{"compound": "GaCl3/Ir(111), clean surface", "system": "coverage 0.98 per nm², reacted: split into GaCl2 (on Ir) and Cl (on Ir), 1 Ga-Cl bond opened", "method": "rev-vdW-DF2", "remark": "the same calculation in r2SCAN+rVV10 missed its lab check; counts from the monomer, though the vapour can be largely dimers; other products may be lower", "reactive adsorption energy from the gas (negative if exothermic) [eV]": -2.38}
{"compound": "Ta(NMe2)5 adsorbed on amorphous SiO2 with 4.1 OH per nm²", "system": "coverage 0.69 per nm², reacted: TaC10H31N5 (with H from the surface, on O)", "method": "HSE06-D3//r2SCAN+rVV10", "remark": "the same calculation in r2SCAN+rVV10 missed its lab check; one small patch, and a learned potential made the glass; the surface is metastable, as it has a lower form; other products may be lower", "reactive adsorption energy from the gas (negative if exothermic) [eV]": -2.14}
{"compound": "ZrCp(NMe2)3 adsorbed on bare Ti(0001)", "system": "coverage 0.84 per nm², reacted: split into ZrC9H15N2 (on Ti), 4 × H (on Ti) and C2H4N (on Ti), 1 Zr-N and 4 C-H bonds opened", "method": "rev-vdW-DF2", "remark": "the same calculation in r2SCAN+rVV10 missed its lab check; the program warned about an electronic state; other products may be lower", "reactive adsorption energy from the gas (negative if exothermic) [eV]": -9.52}
{"compound": "AlMe3 adsorbed on bare Nb(110)", "system": "coverage 0.81 per nm², reacted: split into AlC2H6 (on Nb) and CH3 (on Nb), 1 Al-C bond opened", "method": "rev-vdW-DF2", "remark": "the same calculation in r2SCAN+rVV10 missed its lab check; counts from the monomer, though the vapour can be largely dimers; other products may be lower", "reactive adsorption energy from the gas (negative if exothermic) [eV]": -2.15}
{"compound": "ZnMe2 adsorbed on bare NiAl(110)", "system": "coverage 1.08 per nm², reacted: split into ZnCH3 (on Al and Ni) and CH3 (on Al and Ni), 1 Zn-C bond opened", "method": "rev-vdW-DF2", "remark": "the same calculation in r2SCAN+rVV10 missed its lab check; other products may be lower", "reactive adsorption energy from the gas (negative if exothermic) [eV]": -1.11}
{"compound": "CF2 on an amorphous HfO2 film surface with [OH] = 6.7 nm⁻²", "system": "coverage 0.84 per nm², reacted: CHF2 (with H from the surface, on Hf and O)", "method": "HSE06-D3//r2SCAN+rVV10", "remark": "not checked against measurements; one small patch, and a learned potential made the glass; other products may be lower", "reactive adsorption energy from the gas (negative if exothermic) [eV]": -3.02}
{"compound": "CO adsorbed on Si(100)-(2×1), with one NH2 and one H on each dimer, and every NH2 on the same side of the row", "system": "coverage 0.85 per nm², reacted: CH2NO (with NH2 from the surface, on Si)", "method": "ωB97M-V//r2SCAN+rVV10", "remark": "not checked against measurements; other products may be lower", "reactive adsorption energy from the gas (negative if exothermic) [eV]": -0.41}
{"compound": "acetylacetone (enol) adsorbed on hydroxylated wurtzite ZnO(0001), with 5.6 bridging OH per nm²", "system": "coverage 0.92 per nm², reacted: split into C5H7O2 (on Zn) and H (on O), 1 O-H bond opened", "method": "rev-vdW-DF2//r2SCAN+rVV10", "remark": "not checked against measurements; the slab has an unscreened polarization field; other products may be lower", "reactive adsorption energy from the gas (negative if exothermic) [eV]": -1.78}